Within r2SCAN+rVV10, the band of the symmetric Pt-O stretch of O bonded to three Pt (4 modes per cell) on Pt(111), with a quarter layer of O in fcc hollows (2×2) (1.1 nm² cell) (remark: not checked against measurements) is found to have an IR intensity per cell with the field normal to the surface of 11 km/mol. Within PBEsol ΔSCF on r2SCAN+rVV10 geometries, an As atom (bonded to 3 H, and to Mo of the surface) of intact adsorbed AsH3 on Mo(110) (clean surface) (coverage 0.89 per nm²) (remark: not checked against measurements; at best metastable, as a reacted form is lower) is found to have a ΔEB(As 3d5/2) relative to As bound to 3 H in AsH3(g), with the adsorbate-free work function φ added to the Fermi-referenced EB of -1.77 eV. rutile TiO2 with 2 Al for Ti and 1 O vacancy in 12 formula units (lowest arrangement found, stress-free, space group Pm, the ideal rutile cell's axes a ≤ b) was studied in DFT-LDA (remark: not checked against measurements; undoped rutile TiO2 comes out much too soft; includes local shifts around the defects), where its mean Ti polar displacement ⟨ua⟩ equals 0.001 Å, its average polar shift of Ti in the b direction equals 0.001 Å and its polar displacement parallel to c averaged over titanium sites equals 0.014 Å. Within ωB97M-V//ωB97X-D3(BJ), the gas-phase dissociation ZnH(SiMe3) → Zn(SiMe3) + H (remark: not checked against measurements) is found to have a bond dissociation energy at 0 K of 3.23 eV. cyclo[C(CC)CCHCCHCH]* + O* → cyclo[C(CC)CCCCHCH]* + OH* on Ru(10-11) was studied in r2SCAN+rVV10//rev-vdW-DF2 (remark: the same calculation in rev-vdW-DF2 missed its lab check), where its reaction barrier referenced to the separately adsorbed reactants equals 1.69 eV. A surface O atom (bonded to Ti, and to Ti of the adsorbate; accepting an H bond from O; level with the adsorbate-free surface's top heavy atom) beside the adsorbed product of the step O-H* + Ti(NMe2)4 → O-Ti(NMe2)3* + HNMe2 on hydroxylated anatase TiO2(001), with 4.7 terminal OH per nm² (coverage 0.78 per nm²) was studied in PBEsol ΔSCF on r2SCAN+rVV10 geometries (remark: its lab check passed, but had no case like this; the real surface's full reconstruction is left out; the product may have lower forms), where its O 1s core-level binding energy (CLBE, from the surface's pre-adsorption vacuum level, aligned to one measured peak) equals 535.67 eV and its ΔBE(O 1s) vs. the substrate peak equals -0.01 eV. Within RPBE, aluminum oxide (Al2O3) (R-3c, rhombohedral) (corundum-type structure, in uniaxial strain normal to (11-20), lateral lattice held) is found to have a true stress σ at a tensile strain of 1.2% of 5.00 GPa, a true stress σ at a tensile strain of 3% of 11.9 GPa, a true stress σ at a tensile strain of 6% of 21.6 GPa, a true stress σ at a tensile strain of 9% of 28.7 GPa and a true stress σ at a tensile strain of 12% of 32.5 GPa. Within r2SCAN+rVV10, ethanethiol adsorbed on clean Cu2O(111) (coverage 0.81 per nm², intact) (remark: distant slab atoms move, so it may depend on the cell's size; the surface is metastable, as it has a lower form) is found to have a shortest S-Cu bond length between adsorbate and surface of 2.15 Å and a largest Δd(S-C) on adsorption of 0.020 Å. Within DFT (r2SCAN), Pca2_1 ZrO2:(La,Y) with 6.25% La and 6.25% Y on the cation sublattice and 3.12% charge-compensating V_O on the O sublattice (stress-free, one quasi-random Zr28La2Y2O62 cell) (remark: not checked against measurements; the polar phase is strongly distorted) is found to have a BH of 197 GPa and a shear modulus (Voigt–Reuss–Hill average) of 77 GPa. Within r2SCAN on r2SCAN+rVV10 geometries, a C atom (in C4H10AlO; bonded to 3 H and C; one of 2 alike) of reacted AlMe2(OiPr) (split into C4H10AlO (on Si) and CH3 (on Si)) on bare Si(100), with buckled dimers (p(2×2)) (coverage 0.85 per nm²) (remark: other products may be lower) is found to have a C Bader charge (ground state) of 0.07 e, a Bader charge of C with the core hole (hole charge included) of -1.13 e, a number of electrons gained by the adsorbate on core-hole formation from Bader analysis, which overestimates the charge transfer of 0.18 and a range of initial-state C 1s core-level shifts among like atoms (max − min) of 0.33 eV. Within B2GP-PLYP-D3(BJ)//ωB97X-D3(BJ), the gas-phase dissociative electron attachment e⁻ + GaMe(NH2)2 → GaMe(NH2)⁻ + NH2 (remark: not checked against measurements) is found to have a thermochemical threshold Eth(0 K) of 2.76 eV. The reaction N-H* + Mo(NMe2)4 → N-Mo(NMe2)3* + HNMe2 (Mo(NMe2)4 = tetrakis(dimethylamido)molybdenum) on amorphous Si3N4 surface with 4.3 NH2 nm⁻² and 4.3 NH nm⁻² (1.16 nm² cell, gas at 10 Pa) was studied in transition-state theory on HSE06-D3(BJ)//r2SCAN+rVV10 (remark: r2SCAN+rVV10 missed its lab check on sticking probabilities; a structure isn't fully relaxed; its edge-sharing tetrahedra may be unusually reactive; one patch of a glass that a learned potential made; the adsorbed and transition states count from slightly different forms of the surface; the slab has a lower form), where its log10 of the net turnover frequency in s⁻¹ at 150 °C, neglecting competing reactions equals -0.4, its log10 of the net turnover frequency in s⁻¹ at 250 °C, neglecting competing reactions equals -0.9, its log10 of the net turnover frequency in s⁻¹ at 350 °C, neglecting competing reactions equals -1.1 and its log10 of the net turnover frequency in s⁻¹ at 450 °C, neglecting competing reactions equals -1.3. A Zn atom (bonded to 4 O; to 5 O without the defect; 2.32 Å from the defect) at an O vacancy (charge +2; the missing O was bonded to 1 Ga and 3 Zn; nearest metals Zn at 2.1 Å, Zn at 2.1 Å, Ga at 2.1 Å, Zn at 2.3 Å and Ga at 3.1 Å) in InGaZnO4 with an amorphous structure was studied in DFT (r2SCAN) (remark: not checked against measurements; a learned potential made the glass; without the cell's charged background, about 0.2 eV higher per unit of positive charge; with the core hole its sign may differ), where its initial-state ΔBE(Zn 1s) vs. the Zn mean in the defect-free film equals 0.05 eV and its ΔEB(Zn 1s, initial state) with respect to the same site in the defect-free cell equals 0.04 eV. one In atom on free-standing monolayer 1H-MoTe2 with two Te vacancies, one in each face and as close as they can be was studied in rev-vdW-DF2 on r2SCAN+rVV10 geometries (remark: not checked against measurements; the top is a crossing of two electronic states; assumes that the spin changes freely; leaving the opening costs more), where its ΔE‡ for passage through the sheet, relative to the landing site equals 1.33 eV and its ΔE‡ for passage through the sheet from the most stable site equals 1.13 eV. Within DD-PBE0 on HSE06 geometries, interstitial hydrogen (H(i)) in β-silicon carbide (3C polytype, charge 0, spin 1/2, about Cs symmetry, nucleus: C with 4 Si at 1.87 to 1.89 Å, 4.42 Å from the atom with the most spin, mean of 3 alike) (remark: this charge is never the stable one; the cell is far too small for this state) is found to have an A_iso(¹³C) of 30.6 MHz, a dipolar ¹³C hyperfine coupling constant T (A∥ = a_iso + 2T) of 0.27 MHz and a Voronoi spin population of the atom of 0.007 electrons. Within r2SCAN+rVV10//rev-vdW-DF2, the reaction C2H2* → 2 CH* on Rh(211) (remark: the same calculation in rev-vdW-DF2 missed its lab check; a much lower path may exist; the slab's lower magnetic state isn't used) is found to have a transition-state energy relative to the adsorbed reactant of 1.26 eV and an Ea,app (from the gas-phase reactant) of -2.24 eV. the gas-phase reaction TeCl(OMe) → TeCl + OMe was studied in a collision-limit estimate on CCSD(T)//PBE0-D3(BJ) (remark: not checked against measurements; spin-orbit coupling is treated only roughly), where its upper limit of log10 k∞ (k∞ in s⁻¹) at 200 °C equals -7.1, its upper limit of log10 k∞ (k∞ in s⁻¹) at 300 °C equals -2.9 and its upper limit of log10 k∞ (k∞ in s⁻¹) at 400 °C equals 0.1. molybdenum disilicide (MoSi2) (I4/mmm, tetragonal) (C11b structure, under a constant hydrostatic tension of 2 GPa, in tension along [001], other stresses relaxed, stress and strain counted from the hydrostatic state) was studied in RPBE (remark: past the first instability in r2SCAN), where its true stress σ at a tensile strain of 10% equals 26.7 GPa, its true stress σ at a tensile strain of 12.5% equals 29.5 GPa, its true stress σ at a tensile strain of 15% equals 31.1 GPa, its true stress σ at a tensile strain of 17.5% equals 31.7 GPa, its true stress σ at a tensile strain of 20% equals 31.3 GPa and its true stress σ at a tensile strain of 22.5% equals 30.2 GPa. Within r2SCAN ΔSCF on r2SCAN+rVV10 geometries, a Si atom (bonded to H and 3 Cl, and to Si of the surface) of intact adsorbed SiHCl3 on clean NiSi(010) (Pnma setting, b the shortest axis) (coverage 0.89 per nm²) (remark: not checked against measurements; the thin slab distorts; the surface is metastable, as it has a lower form; at best metastable, as a reacted form is lower) is found to have a Si 2p3/2 binding energy shift vs. gaseous SiHCl3 (reference Si bonded to H and 3 Cl) after adding the work function of the surface without the adsorbate of -3.54 eV, an initial-state part of the Si 2p3/2 shift (relative to Si bonded to H and 3 Cl in gaseous SiHCl3, after adding the adsorbate-free surface's work function) of -0.20 eV and a final-state (screening) part of the Si 2p3/2 shift (relative to Si bonded to H and 3 Cl in gaseous SiHCl3, after adding the adsorbate-free surface's work function) of -3.34 eV. the aqueous-phase conversion of [WO2Cl(OH)(H2O)2] to [WO2Cl2(H2O)2] with uptake of Cl⁻ and H⁺ and release of H2O was studied in r2SCAN-D4/SMD//B3LYP-D4 with no outer waters and a literature proton hydration energy (remark: not checked against measurements, and ωB97M-V/SMD's mean absolute error on binding constants is 8.1 log units), where its log K value for the reaction at 25 °C equals 2.4. wurtzite GaN with 16.7% Sc on the cation sublattice ((0001) film at 0% biaxial strain, one quasi-random Ga40Sc8N48 cell, lowest unconstrained path found for polarization reversal in 48 formula units) was studied in DFT (PBEsol) (remark: not checked against measurements), where its polarization reversal barrier equals 97.5 meV per formula unit. the gas-phase dissociation HfEtCl3⁻ → HfCl3 + C2H5⁻ was studied in ωB97M-V//ωB97X-D3(BJ) (remark: not checked against measurements), where its D(0 K) equals 4.21 eV. interstitial hydrogen in amorphous indium gallium oxide (In:Ga = 1:1) (charge -1, as a hydroxyl whose O is bonded to In at 2.11 Å, In at 2.18 Å, In at 2.27 Å, with the next O 1.54 Å from H) was studied in DFT (r2SCAN) (remark: a learned potential made the glass; this method's wavenumbers just missed their lab check), where its O-H stretching mode frequency (harmonic) equals 3035 cm-1, its O–H bond distance equals 0.995 Å and its QB(H) equals 0.62 e. IrI3 adsorbate on IrSi(011) with Si termination, indexed with axes b < a < c was studied in optB88-vdW//rev-vdW-DF2 (remark: the same calculation in rev-vdW-DF2 missed its lab check), where its adsorption energy (negative values indicate binding) equals -5.15 eV and its ΔEf (vs. Ir(s), HI(g), H2(g)) equals -3.42 eV.